Calculated properties

GGA-PBEsol predicts that MoAlO4 [Cmmm, no. 65] (on the lattice of MoInO4) (remark: without LO-TO splitting) has a maximum zone-center phonon frequency (no LO-TO splitting) of 631 cm⁻¹. MACE-MPA-0 (machine-learned potential) gives CdLa2SiO6 [R-3, no. 148] an average volume per atom of 12.6 Å3/atom. GGA-PBEsol gives Sr2SnAgN [P4/mmm] (remark: without LO-TO splitting) a maximum zone-center phonon frequency (no LO-TO splitting) of 350 cm⁻¹. GGA-PBEsol gives CaLa2GeO [P4/mmm, no. 123] a bulk modulus K of 74 GPa. HSE06+D3(BJ) predicts that Cu2VTe4 [P-42m, no. 111] has a calculated bandgap of 0.00 eV. PBE0 predicts that BF2 [P21/c, no. 14] (at 4 GPa) has a calculated bandgap of 7.50 eV. MACE-MPA-0 (machine-learned potential) gives Sc2HfZn6 [P6/mmm, no. 191] an elastic stiffness c44 of 48.88 GPa, a Hill-averaged Poisson ratio of 0.225, a longitudinal sound speed in the polycrystalline material of 4.703 km/s, a transverse acoustic velocity v_T in polycrystalline form of 2.802 km/s and an elastic-constant Debye temperature T_D of 357.9 K. r²SCAN predicts that Sr3NF3 [P21/m, no. 11] (remark: without LO-TO splitting) has a maximum zone-center phonon frequency (no LO-TO splitting) of 441 cm⁻¹.